DFT results

Compound	Space group	System	measured	Method	Result
tetragonal Sc3TiAl2O9	P4/mmm	-	-	GGA-PBEsol	ρ_calc 4.189 g/cc; average nearest-neighbor distance 1.952 Å; lattice parameter a 3.686 Å; lattice parameter c 11.11 Å; mean distance between the scandium site and the 12 closest atoms 2.619 Å
trigonal TaMoTe4	P-3m1	-	-	rev-vdW-DF2	ρ_calc 8.344 g/cc; average nearest-neighbor distance 2.768 Å; lattice parameter a 3.604 Å; lattice parameter c 27.86 Å; mean distance between the tantalum site and the 6 closest atoms 2.792 Å
cubic PtCoSi	F-43m	-	-	GGA-PBE	ρ_calc 11.20 g/cc; average nearest-neighbor distance 2.386 Å; lattice parameter a 5.510 Å; mean distance between the cobalt site and the 4 closest atoms 2.386 Å
L12 Fe3Ni	Pm-3m	-	-	GGA-PBEsol	ρ_calc 8.937 g/cc; average nearest-neighbor distance 2.459 Å; lattice parameter a 3.477 Å; mean distance between the nickel site and the 12 closest atoms 2.459 Å
orthorhombic In4SbAs3	Amm2	-	-	GGA-PBEsol	ρ_calc 5.612 g/cc; average nearest-neighbor distance 2.660 Å; lattice parameter a 4.382 Å; unit-cell edge length b 8.772 Å; lattice parameter c 12.41 Å; mean distance between the antimony site and the 4 closest atoms 2.767 Å
HfZr2Se6	P-3m1	-	-	GGA-PBEsol	ρ_calc 6.805 g/cc; average nearest-neighbor distance 2.762 Å; lattice parameter a 4.332 Å; lattice parameter c 12.54 Å; mean distance between the selenium site and the 4 closest atoms 2.823 Å
tetragonal HfTiSn2O8	I-42m	-	-	GGA-PBEsol	ρ_calc 7.488 g/cc; average nearest-neighbor distance 1.959 Å; lattice parameter a 4.971 Å; lattice parameter c 10.62 Å; mean distance between the tin site and the 4 closest atoms 2.021 Å
tetragonal Bi2RuAlO6	P4/mmm	-	-	GGA-PBEsol	ρ_calc 9.371 g/cc; average nearest-neighbor distance 2.052 Å; lattice parameter a 5.488 Å; lattice parameter c 3.778 Å; mean distance between the aluminum site and the 6 closest atoms 1.888 Å
TiVCN	R3m	-	-	r²SCAN	ρ_calc 5.579 g/cc; average nearest-neighbor distance 2.085 Å; lattice parameter a 2.967 Å; lattice parameter c 14.62 Å; mean distance between the vanadium site and the 6 closest atoms 2.086 Å
tetragonal Pb2RuSnO6	P4/mmm	-	-	GGA-PBEsol	ρ_calc 9.496 g/cc; average nearest-neighbor distance 2.147 Å; lattice parameter a 3.961 Å; lattice parameter c 8.139 Å; mean distance between the ruthenium site and the 6 closest atoms 1.985 Å
monoclinic hafnium fluoride	P2/c	-	HfF4 (monoclinic, C2/c): density 7.13 g/cm³	PBE+D3(BJ)	ρ_calc 6.783 g/cc; average nearest-neighbor distance 2.121 Å; lattice parameter a 5.551 Å; unit-cell edge length b 4.973 Å; lattice parameter c 4.983 Å; F-site bond distance averaged over the first neighbor shell 2.124 Å
monoclinic Mg2HgZnTe4	Cm	-	-	GGA-PBEsol	ρ_calc 5.306 g/cc; average nearest-neighbor distance 2.715 Å; lattice parameter a 16.68 Å; unit-cell edge length b 4.496 Å; lattice parameter c 7.777 Å; β (conventional cell) 117.7 °
zinc-blende ZnSe	F-43m	-1% biaxial strain in the (001) plane	unstrained ZnSe (sphalerite, F-43m): density 5.28 g/cm³	GGA-PBE	ρ_calc 5.138 g/cc; average nearest-neighbor distance 2.475 Å; minimum distance from Se to its nearest neighbors 2.475 Å; longest Se bond length in the first coordination shell 2.475 Å
KO3Cl phase II	R3m	-	KO3Cl (monoclinic, P21/m): density 2.32 g/cm³	r²SCAN	ρ_calc 2.514 g/cc; average nearest-neighbor distance 1.769 Å; lattice parameter a 5.743 Å; mean distance between the potassium site and the 9 closest atoms 2.936 Å
YInAl2N4	P2/m	-	-	GGA-PBEsol	ρ_calc 6.015 g/cc; average nearest-neighbor distance 2.137 Å; lattice parameter a 5.343 Å; unit-cell edge length b 3.145 Å; lattice parameter c 5.443 Å; β (conventional cell) 108.7 °
In2ScGaO6	P-6m2	-	-	GGA-PBEsol	ρ_calc 6.020 g/cc; average nearest-neighbor distance 2.032 Å; lattice parameter a 3.386 Å; lattice parameter c 12.23 Å; mean distance between the gallium site and the 5 closest atoms 1.950 Å